Relaxed structures from a DFT study of one impact of a neutral 50 eV Ar atom on bare Cu(111); incident along the normal, on a line that passes 0.71 Å from Cu at the top and 1.90 Å from Cu at the top

They can include metastable forms, forms that only their symmetry keeps from distorting, and reference structures, such as a clean host or a free molecule. Many lattices were held, and may come from another functional. Learned potentials proposed many of the starting structures, and made any amorphous part.

A slab after an impact (155 Cu atoms), relaxed in r2SCAN with the first 31 atoms held:
155
Lattice="13.0813 5.035 0 -10.9011 8.8113 0 0 0 22.2" pbc="T T F"
Cu 0.727 1.259 2
Cu -1.453 2.518 2
Cu 2.907 2.518 2
Cu -3.634 3.776 2
Cu 0.727 3.776 2
Cu 5.087 3.776 2
Cu 9.448 3.776 2
Cu -5.814 5.035 2
Cu -1.454 5.035 2
Cu 2.907 5.035 2
Cu 7.267 5.035 2
Cu 11.628 5.035 2
Cu -3.634 6.294 2
Cu 0.727 6.294 2
Cu 5.087 6.294 2
Cu 9.448 6.294 2
Cu -5.814 7.552 2
Cu -1.454 7.552 2
Cu 2.907 7.552 2
Cu 7.267 7.553 2
Cu -7.994 8.811 2
Cu -3.634 8.811 2
Cu 0.727 8.811 2
Cu 5.087 8.811 2
Cu -5.814 10.07 2
Cu -1.453 10.07 2
Cu 2.907 10.07 2
Cu -3.634 11.329 2
Cu 0.727 11.329 2
Cu 5.087 11.329 2
Cu 2.907 12.587 2
Cu -0.732 1.26 4.082
Cu -2.913 2.517 4.082
Cu 1.452 2.515 4.081
Cu 5.821 2.521 4.083
Cu -0.723 3.782 4.081
Cu 3.634 3.776 4.082
Cu 7.993 3.781 4.081
Cu -2.905 5.029 4.078
Cu 1.462 5.035 4.079
Cu 5.808 5.031 4.084
Cu 10.177 5.034 4.084
Cu -5.08 6.298 4.08
Cu -0.733 6.296 4.076
Cu 3.633 6.303 4.079
Cu 7.994 6.292 4.085
Cu -7.262 7.546 4.084
Cu 1.453 7.545 4.082
Cu 5.82 7.548 4.083
Cu -2.908 7.553 4.075
Cu -9.444 8.814 4.081
Cu -5.094 8.814 4.083
Cu -0.723 8.816 4.079
Cu 3.634 8.814 4.082
Cu 7.988 8.815 4.085
Cu -7.264 10.071 4.08
Cu -2.91 10.064 4.083
Cu 1.455 10.067 4.077
Cu 5.814 10.064 4.083
Cu -0.737 11.327 4.081
Cu 3.635 11.332 4.08
Cu 1.452 12.58 4.081
Cu 2.181 1.263 6.159
Cu -0.001 2.52 6.155
Cu 4.356 2.517 6.153
Cu -2.191 3.782 6.156
Cu 2.182 3.783 6.159
Cu 6.545 3.776 6.151
Cu -4.363 5.033 6.156
Cu 0 5.031 6.154
Cu 4.366 5.037 6.152
Cu 8.716 5.036 6.167
Cu 13.08 5.034 6.153
Cu -6.541 6.296 6.155
Cu -2.177 6.3 6.151
Cu 2.182 6.292 6.162
Cu 6.538 6.298 6.167
Cu 10.896 6.297 6.159
Cu -4.357 7.549 6.154
Cu 4.355 7.544 6.161
Cu 8.718 7.548 6.175
Cu -8.718 7.553 6.155
Cu 0 7.551 6.154
Cu -6.528 8.823 6.167
Cu -2.19 8.812 6.154
Cu 2.182 8.815 6.158
Cu 6.543 8.801 6.165
Cu -4.365 10.083 6.164
Cu 0 10.063 6.152
Cu 4.369 10.066 6.155
Cu -2.179 11.332 6.163
Cu 2.184 11.326 6.153
Cu -0.001 12.585 6.157
Cu 0.725 1.264 8.23
Cu -1.455 2.514 8.229
Cu 2.919 2.528 8.244
Cu -3.643 3.768 8.24
Cu 0.723 3.78 8.233
Cu 5.088 3.788 8.214
Cu 9.441 3.779 8.242
Cu -5.811 5.028 8.23
Cu -1.457 5.036 8.23
Cu 2.908 5.033 8.248
Cu 7.283 5.043 8.248
Cu 11.62 5.036 8.228
Cu -3.639 6.299 8.228
Cu 0.729 6.3 8.232
Cu 5.089 6.296 8.242
Cu -1.456 7.546 8.229
Cu -5.811 7.56 8.233
Cu -7.996 8.817 8.234
Cu -3.631 8.819 8.233
Cu 0.729 8.81 8.23
Cu 5.085 8.82 8.233
Cu -1.454 10.07 8.231
Cu 2.907 10.063 8.231
Cu 0.729 11.328 8.227
Cu 5.093 11.333 8.23
Cu 2.908 12.585 8.229
Cu 9.425 6.3 8.28
Cu 2.92 7.541 8.254
Cu 7.263 7.527 8.303
Cu -5.809 10.096 8.275
Cu -3.653 11.335 8.258
Cu 5.862 5.077 10.238
Cu -0.738 1.261 10.305
Cu -2.908 2.526 10.294
Cu 1.443 2.514 10.305
Cu -0.731 3.783 10.307
Cu 3.611 3.77 10.321
Cu 7.998 3.771 10.309
Cu -2.907 5.03 10.308
Cu 1.443 5.036 10.311
Cu 10.185 5.029 10.291
Cu -5.084 6.303 10.308
Cu -0.738 6.299 10.307
Cu 1.452 7.54 10.313
Cu -7.27 7.554 10.309
Cu -2.908 7.552 10.306
Cu 5.787 7.581 10.301
Cu -9.457 8.812 10.307
Cu -5.093 8.815 10.312
Cu -0.723 8.814 10.306
Cu 3.621 8.81 10.314
Cu 7.986 8.836 10.294
Cu -7.271 10.07 10.327
Cu -2.909 10.061 10.313
Cu 1.451 10.066 10.305
Cu 5.812 10.082 10.308
Cu -0.739 11.325 10.309
Cu 3.63 11.332 10.303
Cu 1.448 12.581 10.305
Cu 5.813 2.544 10.405
Cu 3.649 6.271 10.398
Cu 5.043 4.08 12.164

A slab after an impact (155 Cu atoms), relaxed in PBEsol with the first 31 atoms held:
155
Lattice="13.0813 5.035 0 -10.9011 8.8113 0 0 0 22.2" pbc="T T F"
Cu 0.727 1.259 2
Cu -1.453 2.518 2
Cu 2.907 2.518 2
Cu -3.634 3.776 2
Cu 0.727 3.776 2
Cu 5.087 3.776 2
Cu 9.448 3.776 2
Cu -5.814 5.035 2
Cu -1.454 5.035 2
Cu 2.907 5.035 2
Cu 7.267 5.035 2
Cu 11.628 5.035 2
Cu -3.634 6.294 2
Cu 0.727 6.294 2
Cu 5.087 6.294 2
Cu 9.448 6.294 2
Cu -5.814 7.552 2
Cu -1.454 7.552 2
Cu 2.907 7.552 2
Cu 7.267 7.553 2
Cu -7.994 8.811 2
Cu -3.634 8.811 2
Cu 0.727 8.811 2
Cu 5.087 8.811 2
Cu -5.814 10.07 2
Cu -1.453 10.07 2
Cu 2.907 10.07 2
Cu -3.634 11.329 2
Cu 0.727 11.329 2
Cu 5.087 11.329 2
Cu 2.907 12.587 2
Cu -0.726 1.258 4.065
Cu -2.907 2.517 4.069
Cu 1.456 2.518 4.064
Cu 5.816 2.519 4.066
Cu -0.726 3.776 4.066
Cu 3.637 3.777 4.066
Cu 7.995 3.777 4.067
Cu -2.907 5.036 4.066
Cu 1.454 5.036 4.065
Cu 5.816 5.036 4.071
Cu 10.173 5.034 4.067
Cu -5.088 6.292 4.068
Cu -0.726 6.294 4.066
Cu 3.636 6.293 4.068
Cu 7.994 6.294 4.07
Cu -7.267 7.553 4.067
Cu -2.907 7.553 4.066
Cu 1.454 7.553 4.067
Cu 5.815 7.552 4.07
Cu -9.448 8.81 4.067
Cu -5.085 8.811 4.066
Cu -0.727 8.81 4.067
Cu 3.635 8.809 4.069
Cu 7.995 8.81 4.069
Cu -7.265 10.071 4.065
Cu -2.906 10.071 4.065
Cu 1.454 10.069 4.07
Cu 5.815 10.069 4.068
Cu -0.725 11.328 4.068
Cu 3.634 11.327 4.068
Cu 1.453 12.586 4.067
Cu 2.183 1.258 6.126
Cu 0 2.517 6.127
Cu 4.366 2.519 6.128
Cu -2.179 3.775 6.13
Cu 2.183 3.775 6.125
Cu 6.544 3.776 6.134
Cu -4.36 5.034 6.132
Cu 0.001 5.035 6.128
Cu 4.363 5.035 6.133
Cu 8.721 5.034 6.133
Cu -6.539 6.292 6.13
Cu -2.18 6.294 6.13
Cu 2.182 6.293 6.128
Cu 6.543 6.293 6.136
Cu 10.904 6.292 6.127
Cu -8.719 7.552 6.13
Cu -4.36 7.553 6.129
Cu 0.001 7.551 6.129
Cu 4.365 7.55 6.135
Cu 8.721 7.554 6.132
Cu -6.539 8.81 6.128
Cu -2.179 8.812 6.13
Cu 2.182 8.808 6.131
Cu 6.542 8.81 6.133
Cu -4.358 10.07 6.128
Cu 0.002 10.07 6.131
Cu 4.363 10.068 6.132
Cu -2.179 11.327 6.131
Cu 2.183 11.326 6.131
Cu 0.002 12.585 6.132
Cu 2.181 13.843 6.131
Cu 0.728 1.259 8.189
Cu -1.451 2.516 8.193
Cu 2.909 2.516 8.183
Cu -3.63 3.776 8.196
Cu 0.73 3.776 8.19
Cu 5.093 3.778 8.196
Cu 9.451 3.772 8.194
Cu -5.813 5.036 8.196
Cu -1.452 5.034 8.192
Cu 2.91 5.037 8.189
Cu 7.273 5.038 8.202
Cu 11.631 5.032 8.192
Cu -3.631 6.293 8.193
Cu 0.728 6.292 8.19
Cu 5.092 6.294 8.203
Cu 9.453 6.291 8.192
Cu -5.812 7.551 8.192
Cu -1.452 7.555 8.192
Cu 2.909 7.55 8.195
Cu 7.271 7.555 8.197
Cu -7.992 8.809 8.19
Cu -3.633 8.811 8.191
Cu 0.729 8.809 8.195
Cu 5.092 8.809 8.198
Cu -5.812 10.069 8.185
Cu -1.449 10.067 8.194
Cu 2.912 10.067 8.195
Cu -3.626 11.33 8.193
Cu 0.731 11.325 8.196
Cu 5.088 11.326 8.195
Cu 2.909 12.585 8.195
Cu 5.817 2.509 10.25
Cu 3.635 3.776 10.249
Cu -0.725 1.257 10.259
Cu -2.902 2.516 10.262
Cu 1.458 2.517 10.255
Cu -0.722 3.775 10.258
Cu 8.001 3.773 10.262
Cu -2.904 5.036 10.262
Cu 1.456 5.035 10.255
Cu 5.821 5.035 10.269
Cu 10.174 5.034 10.258
Cu -5.086 6.296 10.262
Cu -0.723 6.293 10.258
Cu 3.637 6.293 10.262
Cu 8.002 6.294 10.258
Cu -7.266 7.553 10.259
Cu -2.904 7.552 10.259
Cu 1.459 7.551 10.26
Cu 5.822 7.551 10.266
Cu -9.443 8.812 10.256
Cu -5.083 8.81 10.256
Cu -0.718 8.807 10.262
Cu 3.641 8.809 10.264
Cu 8.002 8.81 10.266
Cu -7.265 10.069 10.254
Cu -2.902 10.067 10.258
Cu 1.46 10.066 10.26
Cu 5.818 10.07 10.264
Cu -0.721 11.327 10.259
Cu 3.638 11.326 10.265
Cu 1.456 12.588 10.26

A slab after an impact (155 Cu atoms), relaxed in RPBE with the first 31 atoms held:
155
Lattice="13.0813 5.035 0 -10.9011 8.8113 0 0 0 22.2" pbc="T T F"
Cu 0.727 1.259 2
Cu -1.453 2.518 2
Cu 2.907 2.518 2
Cu -3.634 3.776 2
Cu 0.727 3.776 2
Cu 5.087 3.776 2
Cu 9.448 3.776 2
Cu -5.814 5.035 2
Cu -1.454 5.035 2
Cu 2.907 5.035 2
Cu 7.267 5.035 2
Cu 11.628 5.035 2
Cu -3.634 6.294 2
Cu 0.727 6.294 2
Cu 5.087 6.294 2
Cu 9.448 6.294 2
Cu -5.814 7.552 2
Cu -1.454 7.552 2
Cu 2.907 7.552 2
Cu 7.267 7.553 2
Cu -7.994 8.811 2
Cu -3.634 8.811 2
Cu 0.727 8.811 2
Cu 5.087 8.811 2
Cu -5.814 10.07 2
Cu -1.453 10.07 2
Cu 2.907 10.07 2
Cu -3.634 11.329 2
Cu 0.727 11.329 2
Cu 5.087 11.329 2
Cu 2.907 12.587 2
Cu -0.724 1.252 4.216
Cu -2.899 2.52 4.186
Cu 1.455 2.515 4.183
Cu 5.811 2.516 4.199
Cu -0.722 3.777 4.205
Cu 3.635 3.775 4.189
Cu 7.986 3.774 4.193
Cu -2.9 5.036 4.208
Cu 1.452 5.041 4.195
Cu 5.811 5.034 4.194
Cu 10.175 5.039 4.182
Cu -5.088 6.295 4.205
Cu -0.725 6.292 4.213
Cu 3.632 6.295 4.198
Cu 7.991 6.298 4.173
Cu -7.271 7.551 4.241
Cu -2.907 7.553 4.206
Cu 1.45 7.552 4.193
Cu 5.814 7.558 4.188
Cu -9.447 8.803 4.222
Cu -5.093 8.812 4.21
Cu -0.732 8.809 4.191
Cu 3.64 8.814 4.184
Cu 8.002 8.814 4.191
Cu -7.272 10.064 4.201
Cu -2.913 10.071 4.21
Cu 1.454 10.071 4.165
Cu 5.821 10.075 4.196
Cu -0.731 11.329 4.17
Cu 3.643 11.331 4.2
Cu 1.456 12.593 4.195
Cu 8.719 5.049 6.347
Cu 8.741 7.552 6.345
Cu 2.183 8.816 6.33
Cu 0 10.085 6.333
Cu 2.186 11.336 6.338
Cu -0.006 12.602 6.33
Cu 2.163 1.248 6.38
Cu 0.005 2.512 6.38
Cu 4.354 2.516 6.36
Cu -2.16 3.773 6.389
Cu 2.185 3.779 6.351
Cu 6.531 3.78 6.376
Cu -4.348 5.035 6.377
Cu 0.013 5.048 6.394
Cu 4.364 5.043 6.383
Cu -6.536 6.294 6.415
Cu -2.176 6.304 6.391
Cu 2.182 6.299 6.395
Cu 6.54 6.301 6.351
Cu 10.915 6.287 6.392
Cu -8.734 7.549 6.449
Cu -4.365 7.558 6.395
Cu 0.005 7.562 6.381
Cu 4.37 7.558 6.376
Cu -6.554 8.817 6.412
Cu -2.176 8.822 6.384
Cu 6.554 8.815 6.357
Cu -4.373 10.073 6.391
Cu 4.382 10.07 6.365
Cu -2.184 11.341 6.371
Cu 2.161 13.831 6.45
Cu 2.906 2.51 8.515
Cu 0.739 3.775 8.537
Cu 9.494 3.844 8.523
Cu 7.287 5.063 8.521
Cu 7.299 7.572 8.495
Cu 0.735 8.835 8.51
Cu 2.923 10.095 8.466
Cu -3.622 11.345 8.544
Cu 0.722 11.417 8.463
Cu 0.672 1.217 8.585
Cu -1.422 2.461 8.615
Cu -3.604 3.779 8.551
Cu 5.097 3.789 8.567
Cu -5.797 5.05 8.577
Cu -1.433 5.043 8.557
Cu 2.913 5.041 8.576
Cu -3.618 6.307 8.575
Cu 0.753 6.311 8.634
Cu 5.106 6.313 8.589
Cu 9.508 6.289 8.562
Cu -5.825 7.57 8.593
Cu -1.435 7.576 8.586
Cu 2.914 7.58 8.553
Cu -8.019 8.822 8.624
Cu -3.63 8.832 8.566
Cu 5.119 8.825 8.576
Cu -5.829 10.087 8.61
Cu -1.436 10.102 8.554
Cu 5.074 11.336 8.644
Cu 2.841 12.586 8.713
Cu 11.605 5.029 9.491
Cu 1.471 10.219 10.529
Cu 1.401 2.505 10.621
Cu 8.06 6.28 10.645
Cu -0.655 11.473 10.604
Cu -2.86 2.476 10.69
Cu -0.717 3.797 10.705
Cu 3.67 3.811 10.705
Cu 8.043 3.802 10.652
Cu -9.488 8.832 10.748
Cu 8.06 8.84 10.713
Cu 3.687 8.855 10.685
Cu -2.852 10.117 10.746
Cu 5.85 2.546 10.782
Cu -2.864 5.058 10.755
Cu 5.86 5.061 10.775
Cu -5.05 6.339 10.77
Cu -0.692 6.334 10.79
Cu 3.658 6.328 10.755
Cu -7.259 7.591 10.815
Cu -2.861 7.594 10.762
Cu 1.49 7.628 10.823
Cu 5.864 7.572 10.77
Cu -5.057 8.851 10.774
Cu -0.67 8.895 10.776
Cu 5.872 10.103 10.827
Cu 1.482 5.037 10.859
Cu -7.277 10.106 10.867
Cu 3.653 11.339 10.863
Cu 2.645 2.813 12.64
Cu 7.464 7.513 12.641
Cu 2.251 9.326 12.577
